Simulation summary

VAsP (C2/m) by DFT (PBEsol) → volume 14.6 A^3/atom
monoclinic CdAl2Te2Se2 (C2, no. 5) by PET-OMat-S (machine-learned potential) → formation energy per atom -0.64 eV/atom
cubic HfNi4Au (F-43m, no. 216) by r2SCAN meta-GGA → electron-phonon mass enhancement parameter λ 0.140, electron mean free path at room temperature 10.34 nm
tetragonal Ti2Ni2InBi (I-42d, no. 122) by PBEsol+U → volume 17.0 A^3/atom
BaCaW2O8 (I-4m2) by DFT (PBEsol) (remark: without LO-TO splitting) → highest-frequency Γ mode without LO–TO splitting 967 cm^-1
rhombohedral AuIrSe2 (R-3m, no. 166) by HSE06 hybrid DFT → ρ_calc 10.21 g/cm^3, average nearest-neighbor distance ⟨d_NN⟩ 2.439 angstrom, lattice constant a 3.761 angstrom, lattice parameter c 21.79 angstrom, mean distance d_avg of the 4 nearest atoms from the Se site 2.470 angstrom
rhombohedral GaAlNAs (R3m, no. 160) by r2SCAN meta-GGA → ρ_0 × λ (∥ c) 111.4 10⁻¹⁶ Ω m²
monoclinic ordered Mg2Ta0.5Nb0.5N3 (Cm, no. 8), at 7.5 GPa by r2SCAN meta-GGA → distance from niobium to the furthest atom in its first coordination sphere 2.148 angstrom, ΔV/V_0 -11.06 %
1T-NbTe2 (P-3m1, no. 164), -1% uniaxial strain along [1-100] by rVV10 → lowest zone-centre optic mode frequency (negative when imaginary) 103.4 cm^-1
tetragonal ordered GaAs0.5Sb0.5 (P-4m2, no. 115) by DFT (PBEsol) → volume 25.6 A^3/atom
Zr3VC2N2 (P-6m2) by DFT (PBEsol) → single-crystal elastic constant C33 426.6 GPa, single-crystal elastic constant C44 149.1 GPa, ν_H 0.264, longitudinal acoustic velocity (polycrystalline average) 8.158 km s⁻¹, speed of sound (shear waves, polycrystal) 4.622 km s⁻¹, Θ_D (elastic) 684.5 K
rhombohedral ordered Cd0.2Zn0.8S0.6Se0.4 (R3m, no. 160) by r2SCAN+D3(BJ)-ATM → orientationally averaged effective hole mass (harmonic average) 0.412 m₀